{"compound": "In4GaP4As", "space_group": "R3m", "method": "GGA-PBEsol", "formation energy per atom [eV per atom]": -0.21}
{"compound": "tetragonal Sn2WO6", "space_group": "P4_2/mnm, #136", "method": "LAK", "remark": "doubtful: it includes the strain energy of another functional's geometry", "formation energy per atom [eV per atom]": -1.98}
{"compound": "rhombohedral PbCdF6", "space_group": "R-3, #148", "method": "r2SCAN+D3(BJ)", "formation energy per atom [eV per atom]": -2.16}
{"compound": "Fe2S3N", "space_group": "C2/m", "system": "C2/m order with 0% unlike pairs", "method": "BEEF-vdW", "remark": "doubtful: it includes the strain energy of another functional's geometry", "formation energy per atom [eV per atom]": -0.11}
{"compound": "orthorhombic Au2SrGeS2Se2", "space_group": "P2_12_12, #18", "system": "P21212 configuration, 54% heteroatomic pairs", "method": "WC", "remark": "doubtful: it includes the strain energy of another functional's geometry", "formation energy per atom [eV per atom]": -0.60}
{"compound": "triclinic Li13Pd2", "space_group": "P-1, #2", "method": "PET-OMat-S (machine-learned potential)", "formation energy per atom [eV per atom]": -0.16}
{"compound": "orthorhombic Hg4MgSeTe4", "space_group": "Imm2, #44", "method": "HSE", "formation energy per atom [eV per atom]": -0.46}
{"compound": "Co8Al", "space_group": "I4/mmm", "method": "PET-OMat-S (machine-learned potential)", "formation energy per atom [eV per atom]": -0.09}